Computed values

formula; space group; method; result
cubic CaLaAuGa; F-43m, #216; r2SCAN; total DOS at the Fermi energy calculated with SOC 0.68 per eV per atom
orthorhombic Pd3Au2Ge; Cmmm, #65; r2SCAN; "occupation n_4d per Pd atom 9.4; occupied Pd 4d band centre relative to EF -3.05 eV; occupation n_5d per Au atom 9.7; occupied Au 5d band centre relative to EF -4.20 eV; occupation n_4s per Ge atom 1.4; occupied Ge 4s band centre relative to EF -9.50 eV"
szomolnokite (FeSO4·H2O); -; r²SCAN+U; "occupation n_3d per Fe atom 6.2; occupied Fe 3d band center relative to the valence band maximum -3.09 eV; occupation n_1s per H atom 0.3; occupied H 1s band center relative to the valence band maximum -9.02 eV; occupation n_3p per S atom 1.2; occupied S 3p band center relative to the valence band maximum -7.77 eV"
tetragonal CsAg2VO4; I-42m, #121; r2SCAN; "unsigned quadrupole coupling constant (QCC) of O 2.40 MHz; highest-frequency O NQR line 0.689 MHz"
orthorhombic Ba2GdInS5; Cmc2_1, #36; r²SCAN+rVV10; "unsigned quadrupole coupling constant (QCC) of In 217 MHz; highest-frequency In NQR line 34.3 MHz"
Sr2Cu2CoO2S2; I4/mmm; r2SCAN; "effective mass of holes in the a–b plane 1.8 m_e; c-axis hole mass mh,c 2.8 m_e"
monoclinic Ba3YTe4; P2/c, #13; r²SCAN+rVV10; total DOS at the Fermi energy calculated with SOC 0.34 per eV per atom
monoclinic Cs3NaIrO4; C2/c, #15; r2SCAN; "mean atoms-in-molecules (AIM) charge on Cs 0.82 e; mean atoms-in-molecules (AIM) charge on Na 0.86 e; mean atoms-in-molecules (AIM) charge on Ir 1.34 e; mean atoms-in-molecules (AIM) charge on O -1.16 e"